dangling bond on an As atom bonded to one Al, one Ga and one In, near the interface of Al2O3 with As-terminated In0.5Ga0.5As(001), 1.1 Å into the In0.5Ga0.5As from interface 1, the upper As-terminated (001) face of In0.5Ga0.5As against Al2O3, total charge +1, reaction: As-H + H in a bond of the channel → bare As + H2 by DFT-r2SCAN (remark: one path at one site in one model; the bonds that change differ from those named; not checked against measurements) → initial-state energy relative to an isolated neutral dangling bond, gas-phase H2 and a hole at the valence-band maximum of In0.5Ga0.5As -0.30 eV, relative TS energy (reference: neutral dangling bond alone + H2 gas + hole at Ev of In0.5Ga0.5As) 0.96 eV, EFS relative to isolated DB⁰ + H2(g) + h⁺ at the In0.5Ga0.5As VBM -0.02 eV